Calculations on a Zn atom (bonded to 4 O at 1.90 to 2.05 Å; 2.4 Å from the defect's centre; 3.8 Å into the amorphous InGaZnO4 from the interface) at interstitial H (charge +1; 6.0 Å into the amorphous InGaZnO4 from the interface) in a stack of amorphous InGaZnO4 with an amorphous SiO2 overlayer with HSE06 (remark: one small model of the interface) yield a Zn IAO charge (ground state) of 1.50 e.